Simulation summary

2H-Si<sub>0.5</sub>Ge<sub>0.5</sub> (11-20) surface, 5.9-Å-thick slab passivated with hydrogen by LDA (remark: doubtful: it includes the strain energy of another functional's geometry) => E<sub>surf</sub> with the bulk solid and H<sub>2</sub> molecules as reference states 0.101 J m⁻²